DFT results

Fe2Pt3 (I4/mmm)
functional: BLYP
density of states within about 0.2 eV of the Fermi energy: 0.686 states/eV per atom
spin polarization P close to the Fermi level: -41.23 %
maximum site-projected spin moment: 3.008 μ_B

LaS4Sc3 (Pm-3m, no. 221), (001) plane strained biaxially by +1.5%, remaining dimensions unchanged
functional: SCAN+rVV10
density of states within about 0.2 eV of the Fermi energy: 0.580 states/eV per atom
E_strained − E_unstrained: 4.751 meV atom⁻¹
half-trace of the in-plane stress tensor (compression negative): 3.508 GPa

Al6TaV (P4/mmm, no. 123)
functional: PBEsol+SOC
remark: doubtful: the average over energy may be far from the value at the Fermi level itself, and can even change the other way
density of states within about 0.2 eV of the Fermi energy: 0.189 states/eV per atom

Ba2CuO3 (Immm, no. 71), ε_biax = +0.75% in the (001) plane
functional: HSE06
density of states within about 0.2 eV of the Fermi energy: 0.089 states/eV per atom
E_strained − E_unstrained: 0.799 meV atom⁻¹
half-trace of the in-plane stress tensor (compression negative): 1.022 GPa